With r2SCAN meta-GGA, we obtain for Mg2CdHgSeTe3 [Pm] a ΔEf of -0.76 eV per atom. Calculations on Cu5InF8 [C2/m] with r2SCAN meta-GGA (remark: doubtful: it relaxed to a cell whose proportions differ from the given one's by over 8%) yield a ΔEf of -1.54 eV per atom. Calculations on Ti4RuRh [P4/mmm] with SevenNet-0 (machine-learned potential) yield a ΔEf of -0.60 eV per atom. With rev-vdW-DF2, we obtain for tetragonal Li₂GeBr₄ [I4/mmm] a ΔEf of -1.14 eV per atom. Calculations on orthorhombic CsMg₂Cd₂As₃ [Pmmm] with revTPSS (remark: doubtful: it includes the strain energy of another functional's geometry) yield a ΔEf of -0.48 eV per atom. With DFT (PBEsol), we obtain for tetragonal CaRhPdGe₂ [I4̄m2] a ΔEf of -0.76 eV per atom. Calculations on orthorhombic BaCaCdAs₂ [Cmc2₁] with rev-vdW-DF2 (remark: doubtful: it includes the strain energy of another functional's geometry) yield a ΔEf of -1.02 eV per atom. Calculations on triclinic Co₂Ni₃Pt₅Cu₆ [P1] (ordered, space group P1, 47% unlike pairs) with HSE06 hybrid DFT (remark: doubtful: it includes the strain energy of another functional's geometry) yield a ΔEf of -0.16 eV per atom. Calculations on orthorhombic MgTaO₃ [Cmcm] with r2SCAN meta-GGA yield a ΔEf of -2.76 eV per atom. Calculations on monoclinic Ba₂Zn₂PBiO [Cm] with r2SCAN meta-GGA yield a ΔEf of -1.24 eV per atom. With DFT (PBEsol), we obtain for La2Hf2O7 [P21] (remark: doubtful: two programs disagree under PBEsol) a ΔEf of -3.57 eV per atom. With r2SCAN+SOC, we obtain for rhombohedral ordered Mg₀.₅Zn₀.₅TaPt₂ [R3̄m] a ΔEf of -0.58 eV per atom.